Within PBEsol on HSE06 geometries, interstitial H (charge +1; at the interface; nearest its centre are H at 0.0 Å, O at 1.0 Å and O at 1.5 Å) in a stack of bilayer of a-SiO$_{2}$ on top of a-InGaZnO$_{4}$ (remark: atoms' shifts narrowly missed their lab check; one small model of the interface; includes a wider rearrangement of the stack) is found to have a defect-induced initial-state In 3d CLS of a single atom at 2.8 Å from the centre of the defect of 0.61 eV, a defect-induced initial-state Ga 2p CLS of a single atom at 2.8 Å from the centre of the defect of 0.10 eV, an initial-state ΔBE(O 1s) due to the defect (single atom, lower ΔBE of 2 site types 3.2 Å from defect center) of -0.09 eV, an initial-state O 1s core-electron binding energy shift (ΔCEBE) induced by the defect on one atom lying 3.2 Å from its centre, the higher in value of 2 classes at that radius of 0.19 eV, an initial-state ΔBE(O 1s) due to the defect (single atom, lower ΔBE of 2 site types 3.3 Å from defect center) of 0.17 eV and an initial-state O 1s core-electron binding energy shift (ΔCEBE) induced by the defect on one atom lying 3.3 Å from its centre, the higher in value of 2 classes at that radius of 0.23 eV.